Calculated properties

## amorphous InGaZnO_x (In/Ga/Zn molar ratio 4/1/1), O atom (bonded to 2 In and 2 Ga; 2.66 Å from the defect) at interstitial H (charge -1; as a hydroxyl; nearest metals Zn at 2.4 Å, In at 2.6 Å, In at 2.7 Å, In at 3.0 Å and In at 3.3 Å)
LAK on r2SCAN geometries results
remark: such values missed their lab check; a learned potential made the glass; metals trap two of the electrons, and in HSE06 such forms are almost never as stable as charge +1; includes a lasting rearrangement of the glass
¹⁷O QCC (C_Q): 1.76 MHz

## amorphous InGaZnO_x (In/Ga/Zn molar ratio 1/1/4), O atom (bonded to 1 Ga and 2 Zn at 1.83 to 1.98 Å), pristine, quenched model 6
r2SCAN with semicore states results
remark: such values missed their lab check; a learned potential made the glass
¹⁷O QCC (C_Q): 4.74 MHz

## amorphous Ga-Zn oxide (Ga:Zn = 5:1), O atom (bonded to 3 Ga; 2.74 Å from the defect) at interstitial H (charge +1; as a hydroxyl; nearest metals Ga at 2.3 Å, Zn at 2.4 Å, Zn at 2.8 Å, Ga at 3.0 Å and Ga at 3.3 Å)
HSE06 on r2SCAN geometries results
remark: such values missed their lab check; a learned potential made the glass
¹⁷O QCC (C_Q): 5.03 MHz

## a-InZnO (In:Zn = 1:5), O atom (bonded to 2 In and 1 Zn; 3.15 Å from the defect) at an O vacancy (charge +2; the missing O was bonded to 2 In and 2 Zn; nearest metals In at 2.4 Å, In at 2.5 Å, Zn at 2.6 Å, Zn at 2.6 Å and Zn at 3.4 Å)
HSE06 on r2SCAN geometries results
remark: such values missed their lab check; a learned potential made the glass
¹⁷O QCC (C_Q): 5.48 MHz

## a-InZnO (In:Zn = 1:2), O atom (neighbours Zn at 1.91 Å (which has 4 O), In at 2.09 Å (5 O), In at 2.21 Å (5 O), In at 2.46 Å (5 O); 2.91 Å from the defect) at an O vacancy holding one H (charge +1; as H on metal; the missing O was bonded to 3 In and 2 Zn; nearest metals Zn at 1.9 Å, In at 2.1 Å, In at 2.5 Å, In at 2.7 Å and Zn at 2.7 Å)
LAK on r2SCAN geometries results
remark: such values missed their lab check; a learned potential made the glass
¹⁷O QCC (C_Q): -3.63 MHz
η_Q: 0.84

## a-InZnO (In:Zn = 5:1), O atom (bonded to 3 In; 3.96 Å from the defect) at interstitial H (charge +1; as a hydroxyl; nearest metals In at 2.6 Å, In at 2.6 Å, In at 2.6 Å, In at 2.8 Å and In at 3.4 Å)
LAK on r2SCAN geometries results
remark: such values missed their lab check; a learned potential made the glass
¹⁷O QCC (C_Q): 4.99 MHz

## amorphous Ga2O3, O atom (bonded to 3 Ga; 3.35 Å from the defect) at an O vacancy (charge 0; the missing O was bonded to 3 Ga; nearest metals Ga at 1.4 Å, Ga at 1.5 Å, Ga at 2.8 Å, Ga at 3.2 Å and Ga at 3.3 Å)
LAK on r2SCAN geometries results
remark: such values missed their lab check; a learned potential made the glass
¹⁷O QCC (C_Q): 4.06 MHz

## a-GaZnO (Ga:Zn = 1:2), O atom (bonded to 2 Ga and 1 Zn; 3.80 Å from the defect) at interstitial H (charge -1; as a hydroxyl; nearest metals Zn at 2.4 Å, Zn at 2.6 Å, Zn at 2.6 Å, Zn at 2.6 Å and Zn at 2.7 Å)
LAK on r2SCAN geometries results
remark: such values missed their lab check; a learned potential made the glass; metals trap two of the electrons, and in HSE06 such forms are almost never as stable as charge +1; includes a lasting rearrangement of the glass
¹⁷O QCC (C_Q): 4.29 MHz

## a-InGaO (In:Ga = 2:1), O atom (bonded to 1 In and 2 Ga; 3.11 Å from the defect) at interstitial H (charge -1; as H on metal; nearest metals Ga at 1.6 Å, In at 2.3 Å, In at 2.9 Å, In at 3.5 Å and In at 3.6 Å)
HSE06 on r2SCAN geometries results
remark: such values missed their lab check; a learned potential made the glass; usually not the lowest form at this charge; includes a lasting rearrangement of the glass
¹⁷O QCC (C_Q): 4.57 MHz

## amorphous InGaZnO_x (In/Ga/Zn molar ratio 5/1/6), O atom (bonded to 1 In and 3 Zn; 2.91 Å from the defect) at an O vacancy holding one H (charge -1; as H on metal; the missing O was bonded to 1 In and 2 Zn; nearest metals Zn at 1.9 Å, Zn at 2.0 Å, In at 2.4 Å, In at 2.7 Å and Zn at 2.8 Å)
LAK on r2SCAN geometries results
remark: such values missed their lab check; a learned potential made the glass; metals trap two of the electrons, and in HSE06 such forms are almost never as stable as charge +1
¹⁷O QCC (C_Q): 1.01 MHz

## amorphous In-Ga oxide (In:Ga = 1:1), O atom (bonded to 2 In and 1 Ga at 1.84 to 2.13 Å), defect-free, quenched sample 5
LAK on r2SCAN geometries results
remark: such values missed their lab check; a learned potential made the glass
¹⁷O QCC (C_Q): 4.97 MHz

## amorphous In-Ga oxide (In:Ga = 1:5), O atom (bonded to 3 Ga; 3.20 Å from the defect) at an O vacancy with one H 3.0 Å away (charge -1; as H on metal; the missing O was bonded to 3 Ga; the metals nearest to the vacant site are Ga at 1.4 Å, Ga at 1.7 Å, Ga at 2.2 Å, Ga at 3.5 Å and Ga at 3.5 Å)
HSE06 on r2SCAN geometries results
remark: such values missed their lab check; a learned potential made the glass; metals trap two of the electrons, and in HSE06 such forms are almost never as stable as charge +1; includes a lasting rearrangement of the glass
¹⁷O QCC (C_Q): 4.56 MHz

## low-density a-InGaZnO4 model with ρ = 5.24 g·cm⁻³, O atom (neighbours Ga at 1.83 Å (which has 4 O), In at 2.06 Å (5 O), In at 2.08 Å (6 O); 2.65 Å from the defect) at an O vacancy holding one H (charge -1; as H on metal; the missing O was bonded to 1 In, 1 Ga and 1 Zn; nearest metals Ga at 1.5 Å, Zn at 1.7 Å, In at 2.3 Å, Zn at 3.0 Å and Zn at 3.3 Å)
LAK on r2SCAN geometries results
remark: such values missed their lab check; a learned potential made the glass; it may ionize in a larger cell; metals trap two of the electrons, and in HSE06 such forms are almost never as stable as charge +1
¹⁷O QCC (C_Q): 5.63 MHz
η_Q: 0.09

## a-InGaO (In:Ga = 1:2), O atom (bonded to 3 Ga; 2.79 Å from the defect) at an O vacancy holding one H (charge -1; as H on metal; the missing O was bonded to 1 In and 3 Ga; nearest metals Ga at 1.4 Å, Ga at 2.0 Å, Ga at 2.3 Å, In at 3.1 Å and Ga at 3.3 Å)
HSE06 on r2SCAN geometries results
remark: such values missed their lab check; a learned potential made the glass; metals trap two of the electrons, and in HSE06 such forms are almost never as stable as charge +1
¹⁷O QCC (C_Q): -5.12 MHz

## a-GaZnO (Ga:Zn = 1:5), O atom (bonded to 4 Zn; 3.24 Å from the defect) at interstitial H (charge -1; as H on metal; nearest metals Zn at 1.6 Å, Zn at 1.8 Å, Zn at 3.0 Å, Zn at 3.0 Å and Zn at 3.2 Å)
HSE06 on r2SCAN geometries results
remark: such values missed their lab check; a learned potential made the glass; usually not the lowest form at this charge
¹⁷O QCC (C_Q): -2.35 MHz

## a-InZnO (In:Zn = 2:1), O atom (bonded to 3 In and 1 Zn; 2.99 Å from the defect) at an O vacancy holding one H (charge +1; as H on metal; the missing O was bonded to 3 In; nearest metals In at 2.0 Å, In at 2.3 Å, In at 2.4 Å, In at 3.1 Å and In at 3.2 Å)
DFT (r2SCAN) results
remark: such values missed their lab check; a learned potential made the glass; the structure isn't a minimum in HSE06; the sign means little, as η is near 1
¹⁷O QCC (C_Q): 3.47 MHz
η_Q: 0.91

## amorphous InGaZnO_x (In/Ga/Zn molar ratio 5/1/3), O atom (neighbours Ga at 1.83 Å (which has 4 O), In at 2.07 Å (6 O), In at 2.17 Å (4 O), In at 2.37 Å (6 O); 3.84 Å from the defect) at an O vacancy holding one H (charge -1; as H on metal; the missing O was bonded to 2 In and 2 Zn; nearest metals Zn at 1.7 Å, Zn at 2.0 Å, In at 2.3 Å, In at 2.4 Å and Ga at 3.5 Å)
LAK on r2SCAN geometries results
remark: such values missed their lab check; a learned potential made the glass; it may ionize in a larger cell; metals trap two of the electrons, and in HSE06 such forms are almost never as stable as charge +1; the sign means little, as η is near 1
¹⁷O QCC (C_Q): 2.95 MHz
η_Q: 0.94

## amorphous InGaZnO_x (In/Ga/Zn molar ratio 2/1/3), O atom (bonded to 2 In, 1 Ga and 1 Zn; 3.54 Å from the defect) at interstitial H (charge -1; as a hydroxyl; nearest metals Zn at 2.5 Å, Zn at 2.6 Å, In at 2.8 Å, Ga at 3.0 Å and In at 3.2 Å)
DFT (r2SCAN) results
remark: such values missed their lab check; a learned potential made the glass; it may ionize in a larger cell; metals trap two of the electrons, and in HSE06 such forms are almost never as stable as charge +1; includes a lasting rearrangement of the glass
¹⁷O QCC (C_Q): 2.39 MHz
η_Q: 0.43

## amorphous InGaZnO_x (In/Ga/Zn molar ratio 1/4/1), O atom (bonded to 3 Ga at 1.85 to 1.97 Å), pristine, quenched model 7
r2SCAN with semicore states results
remark: such values missed their lab check; a learned potential made the glass
¹⁷O QCC (C_Q): 6.29 MHz

## amorphous InGaZnO_x (In/Ga/Zn molar ratio 1/3/2), O atom (neighbours Ga at 1.93 Å (which has 4 O), Ga at 1.93 Å (4 O), Zn at 1.99 Å (4 O), Zn at 2.16 Å (4 O); 1.76 Å from the defect) at an O vacancy (charge +2; the missing O was bonded to 1 In, 1 Ga and 2 Zn; nearest metals Ga at 2.0 Å, Zn at 2.1 Å, Zn at 2.5 Å, In at 2.7 Å and Ga at 3.5 Å)
DFT (r2SCAN) results
remark: such values missed their lab check; a learned potential made the glass; includes a lasting rearrangement of the glass
¹⁷O QCC (C_Q): -3.61 MHz
η_Q: 0.82

## amorphous InGaZnO_x (In/Ga/Zn molar ratio 3/1/1), O atom (bonded to 2 In and 2 Zn; 3.20 Å from the defect) at interstitial H (charge -1; as a hydroxyl; nearest metals Zn at 2.5 Å, In at 2.6 Å, In at 2.6 Å, Ga at 2.6 Å and In at 2.9 Å)
HSE06 on r2SCAN geometries results
remark: such values missed their lab check; a learned potential made the glass; metals trap two of the electrons, and in HSE06 such forms are almost never as stable as charge +1; includes a lasting rearrangement of the glass
¹⁷O QCC (C_Q): 2.79 MHz

## amorphous-phase In2O3, O atom (bonded to 3 In; 3.47 Å from the defect) at interstitial H (charge -1; as a hydroxyl; nearest metals In at 2.6 Å, In at 2.7 Å, In at 2.9 Å, In at 3.2 Å and In at 3.2 Å)
LAK on r2SCAN geometries results
remark: such values missed their lab check; a learned potential made the glass; metals trap two of the electrons, and in HSE06 such forms are almost never as stable as charge +1; includes a lasting rearrangement of the glass
¹⁷O QCC (C_Q): 3.82 MHz

## amorphous In-Ga-Zn oxide (In:Ga:Zn = 1:3:6), O atom (bonded to 1 Ga and 2 Zn; to 1 In, 1 Ga and 2 Zn without the defect; 3.44 Å from the defect) at an O vacancy (charge +2; the missing O was bonded to 1 In, 1 Ga and 2 Zn; nearest metals Ga at 2.2 Å, Zn at 2.2 Å, Zn at 2.3 Å, In at 2.5 Å and Zn at 2.9 Å)
LAK on r2SCAN geometries results
remark: such values missed their lab check; a learned potential made the glass
¹⁷O QCC (C_Q): 4.65 MHz

## a-InGaO (In:Ga = 3:1), O atom (bonded to 2 In and 1 Ga; to 3 In and 1 Ga without the defect; 3.21 Å from the defect) at interstitial H (charge -1; as H on metal; nearest metals In at 1.8 Å, In at 1.9 Å, In at 3.0 Å, In at 3.1 Å and In at 3.1 Å)
DFT (r2SCAN) results
remark: such values missed their lab check; a learned potential made the glass; usually not the lowest form at this charge
¹⁷O QCC (C_Q): 3.04 MHz
η_Q: 0.43

## amorphous Ga-Zn oxide (Ga:Zn = 1:1), O atom (bonded to 1 Ga and 2 Zn at 1.79 to 1.94 Å), defect-free, quenched sample 6
LAK on r2SCAN geometries results
remark: such values missed their lab check; a learned potential made the glass
¹⁷O QCC (C_Q): 4.17 MHz

## amorphous In-Ga-Zn oxide (In:Ga:Zn = 1:1:2), O atom (bonded to 1 Ga and 2 Zn; 3.20 Å from the defect) at an O vacancy holding one H (charge +1; as H on metal; the missing O was bonded to 1 Ga and 2 Zn; nearest metals Ga at 1.9 Å, Zn at 1.9 Å, Zn at 2.5 Å, Ga at 3.3 Å and Zn at 3.4 Å)
HSE06 on r2SCAN geometries results
remark: such values missed their lab check; a learned potential made the glass
¹⁷O QCC (C_Q): 4.88 MHz

## amorphous InGaZnO_x (In/Ga/Zn molar ratio 3/2/1), O atom (bonded to 3 In; 3.09 Å from the defect) at interstitial H (charge +1; as a hydroxyl; nearest metals Ga at 2.4 Å, In at 2.6 Å, Ga at 2.7 Å, Ga at 2.7 Å and In at 3.2 Å)
LAK on r2SCAN geometries results
remark: such values missed their lab check; a learned potential made the glass
¹⁷O QCC (C_Q): 5.19 MHz

## amorphous InGaZnO_x (In/Ga/Zn molar ratio 2/3/1), O atom (bonded to 1 In, 1 Ga and 2 Zn; 2.75 Å from the defect) at interstitial H (charge -1; as a hydroxyl; nearest metals Zn at 2.3 Å, Zn at 2.4 Å, Ga at 2.5 Å, Ga at 2.6 Å and Zn at 2.7 Å)
LAK on r2SCAN geometries results
remark: such values missed their lab check; a learned potential made the glass; metals trap two of the electrons, and in HSE06 such forms are almost never as stable as charge +1
¹⁷O QCC (C_Q): 2.30 MHz